Simulation summary

tetragonal CaMnRuAs2 (I-4m2) by r2SCAN → mean net atomic charge of Ca from Bader analysis 1.44 e, mean net atomic charge of Mn from Bader analysis 0.74 e, mean net atomic charge of Ru from Bader analysis -0.38 e, mean net atomic charge of As from Bader analysis -0.90 e
BaMg3Sn2 (C2/m) by r2SCAN → mean net atomic charge of Ba from Bader analysis 1.26 e, mean net atomic charge of Mg from Bader analysis 1.28 e, mean net atomic charge of Sn from Bader analysis -2.55 e
tetragonal Ba4SbP2 (I-42d) by r²SCAN+rVV10 → mean net atomic charge of Ba from Bader analysis 1.27 e, mean net atomic charge of Sb from Bader analysis -1.59 e, mean net atomic charge of P from Bader analysis -1.75 e
MgGa2Se2S2 (R-3m) by r²SCAN+rVV10 → mean net atomic charge of Mg from Bader analysis 1.70 e, mean net atomic charge of Ga from Bader analysis 1.15 e, mean net atomic charge of Se from Bader analysis -0.74 e, mean net atomic charge of S from Bader analysis -1.27 e
CoAu2Sn4 (C2/m) by r2SCAN → mean net atomic charge of Co from Bader analysis -0.28 e, mean net atomic charge of Au from Bader analysis -0.87 e, mean net atomic charge of Sn from Bader analysis 0.50 e
orthorhombic TaMoPt6 (Pmm2) by r2SCAN → mean net atomic charge of Ta from Bader analysis 1.86 e, mean net atomic charge of Mo from Bader analysis 1.28 e, mean net atomic charge of Pt from Bader analysis -0.52 e
monoclinic Ca2Ag3Cl8 (C2/m) by r²SCAN+rVV10 → mean net atomic charge of Ag from Bader analysis 0.72 e, mean net atomic charge of Ca from Bader analysis 1.59 e, mean net atomic charge of Cl from Bader analysis -0.67 e
hexagonal Cr2GaN (P6_3/mmc) by r2SCAN → mean net atomic charge of Cr from Bader analysis 1.05 e, mean net atomic charge of Ga from Bader analysis -0.52 e, mean net atomic charge of N from Bader analysis -1.58 e
triclinic C15H15NO8 (P-1) by r²SCAN+rVV10 → mean net atomic charge of C from Bader analysis 0.40 e, mean net atomic charge of H from Bader analysis 0.12 e, mean net atomic charge of O from Bader analysis -1.01 e, mean net atomic charge of N from Bader analysis 0.35 e
orthorhombic Ti4C2Se (Cmcm) by r2SCAN → mean net atomic charge of Ti from Bader analysis 1.42 e, mean net atomic charge of C from Bader analysis -2.10 e, mean net atomic charge of Se from Bader analysis -1.47 e
LaRhTe (P63/mmc) by r2SCAN → mean net atomic charge of La from Bader analysis 1.59 e, mean net atomic charge of Rh from Bader analysis -0.88 e, mean net atomic charge of Te from Bader analysis -0.70 e
cubic Cs3TbF6 (Fm-3m) by r2SCAN → mean net atomic charge of Cs from Bader analysis 0.92 e, mean net atomic charge of Tb from Bader analysis 2.33 e, mean net atomic charge of F from Bader analysis -0.85 e
monoclinic La2ScHfAs4 (P2/m) by r2SCAN → mean net atomic charge of La from Bader analysis 1.58 e, mean net atomic charge of Sc from Bader analysis 1.67 e, mean net atomic charge of Hf from Bader analysis 1.84 e, mean net atomic charge of As from Bader analysis -1.67 e
orthorhombic MgCuAs (Pnma) by r2SCAN → mean net atomic charge of Mg from Bader analysis 1.65 e, mean net atomic charge of Cu from Bader analysis -0.03 e, mean net atomic charge of As from Bader analysis -1.62 e
tetragonal Y2Rh5AgGe2 (P4/mbm) by r2SCAN → mean net atomic charge of Y from Bader analysis 1.75 e, mean net atomic charge of Rh from Bader analysis -0.69 e, mean net atomic charge of Ag from Bader analysis -0.16 e, mean net atomic charge of Ge from Bader analysis 0.05 e
Ni4Pd5Pt2 (C2/m) by r2SCAN → mean net atomic charge of Ni from Bader analysis 0.36 e, mean net atomic charge of Pd from Bader analysis -0.13 e, mean net atomic charge of Pt from Bader analysis -0.41 e